Calculated properties

Within OFR2, an Au dopant on an Ag site in cubic MgAg2In [Fm-3m] (on 1 of 16 sublattice sites) (remark: doubtful: it includes the strain energy of another functional's geometry) is found to have a substitution energy of -0.5 eV.
Within sX-LDA, an atomically thin sheet of monoclinic LiScI4 [C2/m] (thickness 1 layer) is found to have an electron affinity of 4.4 eV.
Within PBEsol, the (101) surface of tetragonal Ca5Au4Ge [P4/mmm] (10.4 Å thick film) is found to have a work function of 3.4 eV.
The (11-20) surface of rhombohedral SrMgAuAg [R3m] (7.0 Å thick film) was studied in r²SCAN, where its work function equals 3.4 eV.
Within r²SCAN, a Co dopant on a Pd site (12-fold site) in monoclinic Pd2Ni [C2/m] (on 1 of 24 sublattice sites) is found to have a substitution energy of 0.1 eV.
Within LDA, an Os dopant on a Fe site in cubic ScMnFe4 [F-43m] (on 1 of 16 sublattice sites) is found to have a density of states within about 0.4 eV of the Fermi level of 1.181 states/eV per atom, a spin polarisation near the Fermi level of 16.85 %, a net spin moment of the cell of 38.65 μB and a largest spin moment on one atom of 3.260 μB.
Within r2SCAN+D3(BJ)-ATM, the (110) surface of Sn3Se4 [C2/m] (3.8 Å film) is found to have an ionization potential of 5.3 eV.
tetragonal Ca2MgInO [P4/mmm] was studied in PBEsol, where its volume equals 20 Å³/atom.
monoclinic ScInCrF6 [C2] was studied in PBEsol+U (remark: doubtful), where its electron effective mass equals 3.73 m_e.
triclinic B5P2AsBi2 [P1] was studied in PBEsol+D3(BJ), where its volume equals 15 Å³/atom.
Within BEEF-vdW, an Au dopant on a Pd site (site 1 of 4) in trigonal CoPdNi [P3m1] (x_Au = 8.33%) is found to have a density of states within about 0.4 eV of the Fermi level of 1.224 states/eV per atom, a spin polarisation near the Fermi level of -65.69 %, a net spin moment of the cell of 31.94 μB and a largest spin moment on one atom of 1.833 μB.
A neutral vacant Zn site (next to 1 As, 1 Br and 2 I) in monoclinic Zn3AsBr2I [Pm] (periodic cell with 28 atoms) was studied in HSE06, where its calculated widest gap near the Fermi level equals 1.909 eV and its calculated gap between filled and empty levels equals 1.909 eV.
The (10-11) surface of hexagonal LaC8 [P6/mmm] (9.5 Å thick film) was studied in HSE06 (remark: doubtful: it includes the strain energy of another functional's geometry), where its surface energy equals 1.6 J/m2.
Within MVS, the (110) surface of tetragonal CoPt2Ni [P4/mmm] (5.7 Å thick film) is found to have a calculated band gap of 0.0 eV.
Within r²SCAN, a Cd dopant on a Cu site in 3R β-CuCNS [R3m] (x_Cd = 6.25%) is found to have a net spin moment of the cell of 1 μB and a largest spin moment on one atom of 0.185 μB.
Within PBEsol, the (010) surface of orthorhombic TaNiGe [Pnma] (5.6 Å thick film) is found to have a surface energy of 2.6 J/m2.
Within N12-SX, rhombohedral BaLaNO [R3m] is found to have a calculated widest gap near the Fermi level of 1.921 eV and a calculated gap between filled and empty levels of 1.921 eV.
Within LDA, an In dopant on a Mg site (next to 3 Se and 1 Te) in monoclinic Mg2Cd4Se3Te3 [Cm] (on 1 of 6 sublattice sites) (remark: doubtful: it includes the strain energy of another functional's geometry) is found to have a substitution energy of 1.9 eV.
Within HSE06, the (100) surface of tetragonal Nb6WPt [I4/mmm] (11.4 Å thick film) is found to have a density of states within about 0.2 eV of the Fermi level of 0.717 states/eV per atom.
Neutral interstitial Ti in cubic Ba2TiNbO6 [Fm-3m] (periodic cell with 40 atoms) was studied in HSE06, where its density of states within about 0.4 eV of the Fermi level equals 0.154 states/eV per atom.
The (100) surface of Pt8Ni [I4/mmm] (8.2 Å film) was studied in HSE06, where its calculated band gap equals 0.0 eV.
Within HSE06, monoclinic Mg3ZnCd2Se3Te3 [Cm] is found to have a formation energy of -1.0 eV/atom.
A Bi dopant on a Pb site (site 2 of 3) in monoclinic Pb3Sn2HgTe6 [Pm] (on 1 of 6 sublattice sites) was studied in HSE06, where its density of states within about 0.4 eV of the Fermi level equals 0.154 states/eV per atom.
Within r²SCAN, tetragonal KRb3Cu2Au2Cl4Br8 [P-4m2] is found to have an electron effective mass of 0.23 m_e.